Calculated properties

compound, method, result
Ag (111) [Fm-3m] grown on ZrS2 (0001) [P-3m1], r2SCAN+rVV10, shortest film–substrate distance 2.62 Å; interfacial dipole energy -0.71 eV
PdAs2 (100) [Pa-3] grown on GaP (100) [F-43m], r2SCAN+rVV10, shortest film–substrate distance 2.27 Å